HSE12s run on Mg₃Rh₂Zn₄ (C2/m, monoclinic), (100) face, 16.6 Å film (remark: doubtful: it includes the strain energy of another functional's geometry) finished: surface energy = 1.42 J/m2